1. tetragonal Sc2IrCu (P4/mmm, No. 123), neutral V(Ir) defect, supercell of 32 atoms: optB88-vdW density of states within about 0.4 eV of the Fermi level 0.690 states/eV per atom
2. trigonal Y3IrPd2Al3 (P31m, No. 157), Pt(Pd) defect, sublattice concentration 1/6: r²SCAN-L (remark: doubtful: it includes the strain energy of another functional's geometry) substitution energy -0.91 eV
3. Sc2Pd4Zn3 (C2/m): PET-OMat-S (machine-learned potential) formation energy -0.71 eV/atom
4. monoclinic Ti3Ta3Si4 (C2, No. 5), In(Si) defect (site 3 of 3), sublattice concentration 1/12: HSE06 (remark: doubtful: it includes the strain energy of another functional's geometry) substitution energy 2.88 eV
5. M'-type yttrium tantalate, Ir(Ta) defect, sublattice concentration 1/4: HSE06 substitution energy 9.37 eV
6. triclinic CuAsO2 (P-1, No. 2), freestanding sheet, 1L nanosheet: r²SCAN+D3(BJ) ionization potential 4.53 eV
7. ScAlO3 perovskite (Pnma), Ti substituting for Sc, 1 in 8: BEEF-vdW (remark: doubtful: it includes the strain energy of another functional's geometry) substitution energy 2.44 eV
8. trigonal CaMgPt2Al2 (P-3m1, No. 164), (10-10) surface, film thickness 7.6 Å: LDA computed band gap 0.00 eV